Q: What does r2SCAN give for SrLaAsS [R3m] (+1.8% shear deformation between [11-20] and [0001])?
A: The ε(0) is 20.

Task: estimate the r2SCAN+rVV10 result for Bi3AsSe6 [R3m] (remark: doubtful: it includes the strain energy of another functional's geometry).
Answer: enthalpy of formation -0.3 eV/atom

Q: What does MS-B86bl give for Al3Pt [Pm-3m]?
A: The average volume per atom is 15 Å³/atom.

Task: estimate the PET-OMat-S+D3(BJ) (machine-learned potential) result for In4NSbPAs [Cm] (under uniaxial strain of +1.5% in the [010] direction).
Answer: average volume per atom 25 Å³/atom

Task: estimate the PBEsol result for ZnCN2 [R-3m].
Answer: Voigt–Reuss–Hill shear modulus 32.69 GPa, modulus of elasticity (Hill average) 90.11 GPa, C11 157.3 GPa, C12 69.96 GPa and C13 86.40 GPa

Q: What does SevenNet-0 (machine-learned potential) give for Cs3SeO4F [P-43m]?
A: The speed of sound (longitudinal, polycrystalline) is 2.836 km/s, the shear sound speed (polycrystalline) is 1.496 km/s and the ΘD (elastic) is 168.9 K.

Q: What does BEEF-vdW give for YPt2Cu [I4/mmm]?
A: The electronic density of states near the Fermi level (within about 0.2 eV) is 0.315 states/eV per atom and the mean Fermi velocity ⟨vF⟩ is 6.830 10⁵ m/s.

Q: What does mBJ give for Li2YO6I [R-3] (remark: doubtful)?
A: The hole effective mass (harmonic mean over directions) is 3.760 mₑ.

Q: What does PBEsol give for SrPbCdO2ICl [Cm] (lattice parameters set to CaPbCdO2ICl values)?
A: The softest optical mode frequency at q = 0 (negative if unstable) is 45.30 cm⁻¹, the mean clamped-ion dielectric constant is 5.021 and the orientationally averaged refractive index in the long-wavelength limit is 2.241.

Q: What does LDA give for zinc-blende CoN (under uniaxial strain of -4.5% in the [110] direction)?
A: The electronic density of states near the Fermi level (within about 0.2 eV) is 0.677 states/eV per atom, the mean Fermi velocity ⟨vF⟩ is 5.054 10⁵ m/s, the E(ε) − E(0) is 10.54 meV atom⁻¹ and the σ (uniaxial, tension positive) is -8.146 GPa.

Q: What does HSE06 give for AuGaS2 [Cc]?
A: The computed bandgap is 2.2 eV.

Experiment gives In0.25Ga0.75As (alloy, F-43m) a band gap of 1.18 eV (film, strained on GaAs, optical measurement).
Q: What does PBE0 give for famatinite InGa3As4?
A: The computed bandgap is 1.6 eV.